## a free-standing (110) film of 6 cation layers cut from tetragonal (P42/nmc) Hf0.5Zr0.5O2, indexed on a 3.6 × 3.6 × 5.2 Å cell, Hf and Zr in alternate planes, at +1.5% biaxial strain, bare, held to its symmetry
HSE06 on r²SCAN+rVV10 geometries results
remark: not checked against measurements; keeps its phase only while its symmetry is held; the k-mesh can miss a band edge
electron affinity (EA) based on the bulk conduction band edge, averaged over the top and bottom surfaces: 2.84 eV

## free-standing (011) slab of monoclinic (P21/c) HfO2 with 8 cation layers, biaxial strain ε = +1.5%, bare surfaces
one-shot HSE06 on r²SCAN+rVV10 orbitals and geometries results
remark: not checked against measurements; the k-mesh can miss a band edge
electron affinity (EA) based on the bulk conduction band edge, averaged over the top and bottom surfaces: 1.28 eV

## unsupported (001) nanosheet comprising 6 cationic layers of orthorhombic Pca21-ZrO2, polarization along the c axis, (1×2) surface cell, 1 O²⁻ added to the positive side and 1 removed from the negative side per 53 Å²
r²SCAN+rVV10 results
remark: not checked against measurements; the k-mesh can miss a band edge
bulk-based EA of the positively polarized surface: 3.01 eV
Eea relative to the bulk conduction-band edge (negatively polarised face): 3.61 eV

## freestanding anatase (I41/amd) TiO2 (101) slab with 4 cation layers, 2×1 cell, with 1 × (O replaced by 2 F) on each face per 39 Å² cell
one-shot HSE06 on r²SCAN+rVV10 orbitals and geometries results
remark: not checked against measurements; one-shot gaps come out too wide in this compound; the k-mesh can miss a band edge
electron affinity (EA) based on the bulk conduction band edge, averaged over the top and bottom surfaces: 5.42 eV